Crystal; System; Method; Remark; Distance between the attacked Ge and the leaving Se [angstrom]; Distance of the molecule's attacking hydrogen atom from the attacked germanium atom [angstrom]; Internuclear distance r between the attacking and transferred H atoms of the molecule [angstrom]; Interatomic distance between the departing Se and the migrating H [angstrom]
glassy GeSe2; reaction Ge-Se + H2 → Ge-H + H-Se of one molecule with one Ge-Se bond, initial state with the molecule next to one representative site: d(Ge–Se) = 2.38 Å, ∠Ge–Se–Ge = 80°, attacked Ge neighbors 4 Se, leaving Se neighbors 2 Ge; r2SCAN+rVV10; a learned potential made the glass; 2.38; 4.14; 0.75; 3.62